r2SCAN on HSE06 geometries gives interstitial Zn in diamond cubic Si (Fd-3m) (charge +1, spin 1/2, about Td symmetry, nucleus: Si with 4 Si at 2.35 to 2.36 Å, 4.54 Å from the atom with the most spin, mean of 12 alike) (remark: probably depends on the cell's size) a net spin on the atom (in its Voronoi cell) of 0.010 electrons.
PBEsol on HSE06 geometries predicts that the complex formed by Mg incorporated on the Si sublattice and O incorporated on the N sublattice in β-Si3N4 (charge 0, spin 1/2, on the N site with 3 Si at a mean 1.74 Å, about C1 symmetry, nucleus: Mg with 3 N at 1.91 to 2.00 Å and 1 O at 1.96 Å, part of the defect, 2.0 Å from the atom with the most spin) has a net spin on the atom (in its Voronoi cell) of -0.001 electrons.
DD-PBE0 on HSE06 geometries predicts that Nb incorporated on the Si sublattice in alpha-quartz SiO2 (P3221, no. 154) (charge 0, spin 1/2, about C2 symmetry, nucleus: Si with 4 O at 1.60 to 1.62 Å, 3.22 Å from the atom with the most spin, mean of 2 alike) has a net spin on the atom (in its Voronoi cell) of 0.002 electrons.
DD-PBE0 on HSE06 geometries predicts that the complex formed by a F interstitial and an O interstitial in 4H-SiC (4H polytype, charge 0, spin 1/2, about Cs symmetry, nucleus: Si with 1 O at 1.75 Å, 1 F at 1.80 Å and 3 C at 1.89 Å, 2.72 Å from the atom with the most spin) (remark: this charge is never the stable one) has a net spin on the atom (in its Voronoi cell) of 0.019 electrons.
DD-PBE0 on HSE06 geometries predicts that C on O's site in HfO2 (Pca21) (charge +3, spin 1/2, on the O site with 4 Hf at a mean 2.18 Å, about C1 symmetry, nucleus: Hf with 6 O at 2.02 to 2.32 Å and 1 C at 2.25 Å, 2.25 Å from the atom with the most spin) (remark: the electron may be partly the host's own) has a net spin on the atom (in its Voronoi cell) of 0.074 electrons.